Simulation summary

When the (100) surface of pyrite-type OsS2 (Pa-3) (ending in S over Os, from the bulk band edges) is calculated with HSE06, the E_vac − E_VBM is 5.53 eV. We ran r²SCAN on the (001) surface plane of As2Mn2Sr (I4/mmm) (a half-occupied layer of Sr termination above As, from the bulk band edges) (remark: The ionisation energy lies outside the usual range, so it may be wrong) and found that its E_vac − E_VBM is 1.73 eV. When the (001) surface of tetragonal scheelite BiVO4 (I41/a) (ending in 2 O over BiV, from the bulk band edges) is calculated with r²SCAN, the E_vac − E_VBM is 7.43 eV. We ran HSE06 on the (0001) surface plane of dolomite C2CaMgO6 (a half-occupied layer of Ca termination above CO3, from the bulk band edges) and found that its E_vac − E_VBM is 7.06 eV.